First-principles data

Na2Mn2O3 in P43212; r2SCAN; magnetization M: 0.00 Bohr magnetons per atom
Ag6InSi in P4/mmm, +0.5% biaxial strain in the (001) plane; PBEsol; electronic density of states near the Fermi level (within about 0.2 eV): 0.284 states/eV per atom; strain energy: 0.018 meV/atom; avg. in-plane stress (+ = tension): 0.452 GPa
CoIrRuSi₆ in #44; PBE; mean atomic volume: 14.3 Å^3/atom
tetragonal PbTiO3 in P4mm; HSE06; calculated bandgap: 2.86 eV